Computed values

At the r²SCAN level, wurtzite MgSe(11-20) (film 6.3 angstroms in thickness) shows an average nearest-neighbor distance of 2.512 angstrom, a film thickness t from the outermost nuclear positions of 4.446 angstrom and a minimum atomic pair distance r_min of 2.487 angstrom.
According to PBEsol, a (110) film of MgTaN2 (about 9 Å thick ({100} on the underlying cubic axes), with Zn for the outermost Mg) has an average nearest-neighbor distance of 2.111 angstrom, a thickness between the outermost atoms of 6.654 angstrom and a shortest interatomic distance between a substituted site and the remainder of the film of 2.127 angstrom.
At the r²SCAN level, baddeleyite-type HfO2(001) (film 7.9 angstroms in thickness) shows an average nearest-neighbor distance of 1.987 angstrom, a film thickness t from the outermost nuclear positions of 7.196 angstrom and a minimum atomic pair distance r_min of 1.964 angstrom.
At the PBE+D3(BJ) level, an ultrathin sheet of NbWS4 (niobium tungsten sulfide) in Cm (2-layer stack) shows an average nearest-neighbor distance of 2.419 angstrom, a thickness between the outermost atoms of 9.086 angstrom and an average interlayer distance d of 5.919 angstrom.
At the r²SCAN level, the (010) surface of WZrSi2 (tungsten zirconium silicide) in Pmc21 (film 14.9 angstroms in thickness) shows an average nearest-neighbor distance of 2.487 angstrom, a film thickness t from the outermost nuclear positions of 14.00 angstrom and a minimum atomic pair distance r_min of 2.342 angstrom.
According to PBE, L12 Fe3Ni(111) (film 4.1 angstroms in thickness) has an average nearest-neighbor distance of 2.501 angstrom, a film thickness t from the outermost nuclear positions of 2.113 angstrom and a minimum atomic pair distance r_min of 2.501 angstrom.
At the rev-vdW-DF2 level, a sheet of FeGaCl6 in R3 (1 layer) (remark: doubtful: the cells may be in different spin or electronic states, so their differences needn't come from the stated change) shows an average nearest-neighbor distance of 2.381 angstrom, a thickness between the outermost atoms of 2.737 angstrom and a lattice parameter along the a axis of 6.061 angstrom.
At the PBE level, rock-salt ZrN(001) (film 13.8 angstroms in thickness) shows an average nearest-neighbor distance of 2.244 angstrom, a film thickness t from the outermost nuclear positions of 11.61 angstrom and a minimum atomic pair distance r_min of 2.148 angstrom.